DFT results

## GeSb2S4 in R3m, -1% uniaxial strain along [0001]
r²SCAN+rVV10 results
remark: doubtful: the gap is so narrow that the bands may be inverted
hole conductivity effective mass (directional harmonic mean): 1.575 m_0

## Al₂GaAs₃ in P3m1, no. 156
GLLB-SC results
hole conductivity effective mass (directional harmonic mean): 0.197 m_0

## YNbO₄ (yttrium niobate) in P2₁, no. 4, -3% biaxial strain in the (001) plane
TPSS results
hole conductivity effective mass (directional harmonic mean): 1.827 m_0
E_strain: 22.79 meV per atom
mean in-plane stress (negative in compression): -9.923 GPa

## α-tungsten trioxide in P4/nmm, no. 129, +1.5% biaxial strain in the (001) plane, other dimensions held
PBEsol results
remark: doubtful
hole conductivity effective mass (directional harmonic mean): 1.698 m_0

## Al₃P₂As in Pmm2, no. 25
PBEsol results
hole conductivity effective mass (directional harmonic mean): 0.408 m_0

## Al₂Ga₃InN₆ in P3m1, no. 156
rSCAN results
hole conductivity effective mass (directional harmonic mean): 0.677 m_0

## CdK₆Cl₈ in Fm-3m, no. 225
PBE results
remark: doubtful
hole conductivity effective mass (directional harmonic mean): 5.584 m_0

## AsI₃ (arsenic triiodide) in R-3, no. 148, -1% uniaxial strain along [1-100]
LDA results
remark: doubtful
hole conductivity effective mass (directional harmonic mean): 1.076 m_0

## TiO₂ (titanium dioxide) in Fd-3m, no. 227, -1.5% biaxial strain in the (110) plane
GFN1-xTB (tight binding) results
remark: doubtful
hole conductivity effective mass (directional harmonic mean): 2.270 m_0
expt.: unstrained TiO2 (anatase, I41/amd): hole mass 0.8 m_e

## Cr₂YLaO₆ in P4/mmm, no. 123
PBE results
remark: not the ground state
hole conductivity effective mass (directional harmonic mean): 1.814 m_0
largest local magnetic moment (spin contribution): 2.638 μ_B

## Nb₂ScLaO₈ in I-4, no. 82, -1.5% uniaxial strain along [001]
mBJ results
hole conductivity effective mass (directional harmonic mean): 2.034 m_0

## BaSrTi₂O₆ (BST50) in Pm, no. 6, +2.4% biaxial strain in the (100) plane, other dimensions held
PBEsol results
remark: doubtful
hole conductivity effective mass (directional harmonic mean): 1.258 m_0

## PbGeO2 in Cm, on the lattice of SnGeO2
LDA results
remark: doubtful
hole conductivity effective mass (directional harmonic mean): 1.556 m_0

## SnTiSr₂O₆ in I4/m, no. 87, -2.4% biaxial strain in the (001) plane
PBE results
remark: doubtful
hole conductivity effective mass (directional harmonic mean): 2.052 m_0

## 21R-silicon carbide, +0.8% biaxial strain in the (10-10) plane
GFN1-xTB (tight binding) results
hole conductivity effective mass (directional harmonic mean): 0.928 m_0
expt.: unstrained SiC (6H, P63mc): hole mass 1 m_e (single overall value)

## P₂Se₃ (diphosphorus triselenide), 2D sheet
PBE results
remark: doubtful: it relaxed to a cell whose proportions differ from the given one's by over 8%
hole conductivity effective mass (directional harmonic mean): 3.285 m_0

## ordered WS₀.₇₅Se₁.₂₅ in P3m1, no. 156, +0.75% uniaxial strain along [0001]
GFN1-xTB (tight binding) results
hole conductivity effective mass (directional harmonic mean): 0.774 m_0
E_strain: 0.248 meV per atom
uniaxial tensile stress (negative in compression): 0.557 GPa

## GaB₂N₂P in P3m1, no. 156, on the lattice of AlB2N2P
PBEsol results
hole conductivity effective mass (directional harmonic mean): 0.371 m_0
Hill-averaged shear modulus GH: 135.5 GPa
Young's modulus (Voigt–Reuss–Hill average): 341.1 GPa
c11: 394.9 GPa
c12: 169.8 GPa

## Pb₂ZrTiO₆ (PZT 50/50) in Amm2, no. 38, +2% uniaxial strain along [100]
vdW-DF-C09 results
hole conductivity effective mass (directional harmonic mean): 0.542 m_0

## Al₃GaPAs₃ in Cm, no. 8, -0.8% uniaxial strain along [010]
SCAN results
hole conductivity effective mass (directional harmonic mean): 0.238 m_0

## Nb₂O₅ (niobium pentoxide) in P2/m, no. 10
PBE results
remark: doubtful
hole conductivity effective mass (directional harmonic mean): 1.988 m_0

## Zn₄GeSiO₈ in I-4, no. 82
PBEsol+D3 results
hole conductivity effective mass (directional harmonic mean): 3.266 m_0

## alpha-bismuth ferrite, +2.4% biaxial strain in the (0001) plane
WC results
hole conductivity effective mass (directional harmonic mean): 3.244 m_0
largest local magnetic moment (spin contribution): 3.591 μ_B
expt.: unstrained BiFeO3 (R3c): ordered moment 3.8 μB (for Fe, approximate)

## Ga₂AlIn₃Se₆, 2D sheet, +1.2% biaxial strain in its plane
GLLB-SC results
hole conductivity effective mass (directional harmonic mean): 2.941 m_0